Simulation summary

GaN, V_N–Fe_Ga complex, charge +1, spin 5/2, about Cs symmetry, nucleus: Ga with 4 N at 1.94 to 1.95 Å, 3.2 Å from the atom with the most spin / PBEsol on HSE06 geometries (remark: the isotropic part lacks core polarization) / gallium-69 contact hyperfine constant: 16.5 MHz / anisotropic part (A∥ − a_iso)/2 of the ⁶⁹Ga hyperfine interaction: 1.63 MHz
GaAs, point defect V_Ga, charge 0, spin 3/2, about C3v symmetry, nucleus: Ga with 4 As at 2.45 to 2.46 Å, 6.19 Å from the atom with the most spin, mean of 3 alike / HSE06 (remark: rough, as it's sensitive to the k-mesh; the isotropic part lacks core polarization) / gallium-69 contact hyperfine constant: 5.72 MHz / anisotropic part (A∥ − a_iso)/2 of the ⁶⁹Ga hyperfine interaction: 1.02 MHz
monoclinic Ga2O3, V_O–C_O complex, charge +1, spin 1/2, on the O site with 3 Ga at a mean 1.91 Å and the O site with 4 Ga at a mean 2.01 Å, about Cs symmetry, nucleus: Ga with 4 O at 1.79 to 2.04 Å, part of the defect, 4.96 Å from the atom with the most spin / HSE06 (remark: this charge is never the stable one; the isotropic part lacks core polarization) / gallium-69 contact hyperfine constant: 0.08 MHz / anisotropic part (A∥ − a_iso)/2 of the ⁶⁹Ga hyperfine interaction: 0.14 MHz
diamond cubic Si (Fd-3m), Ga on Si's site next to Sn on Si's site, charge 0, spin 1/2, about C3v symmetry, nucleus: Ga with 3 Si at 2.36 to 2.37 Å and 1 Sn at 2.66 Å, part of the defect, 2.66 Å from the atom with the most spin / DD-PBE0 on HSE06 geometries (remark: probably depends on the cell's size; the isotropic part lacks core polarization) / gallium-69 contact hyperfine constant: -1.74 MHz / anisotropic part (A∥ − a_iso)/2 of the ⁶⁹Ga hyperfine interaction: 32.3 MHz
monoclinic InGaZnO4 (P2/m), Zn_Ga–Mg_Zn complex, Ga and Zn ordered in rows, charge 0, spin 1/2, about C1 symmetry, nucleus: Ga with 5 O at 1.88 to 2.00 Å, 1.94 Å from the atom with the most spin / HSE06 (remark: the isotropic part lacks core polarization) / gallium-69 contact hyperfine constant: -66.9 MHz / anisotropic part (A∥ − a_iso)/2 of the ⁶⁹Ga hyperfine interaction: 1.12 MHz
4H-SiC, point defect Ga_Si, 4H polytype, charge 0, spin 1/2, on the hexagonal site of Si, about C1 symmetry, nucleus: Ga with 4 C at 1.98 to 2.06 Å, part of the defect, 2.06 Å from the atom with the most spin / DD-PBE0 on HSE06 geometries (remark: the isotropic part lacks core polarization) / gallium-69 contact hyperfine constant: -92.0 MHz / anisotropic part (A∥ − a_iso)/2 of the ⁶⁹Ga hyperfine interaction: 20.5 MHz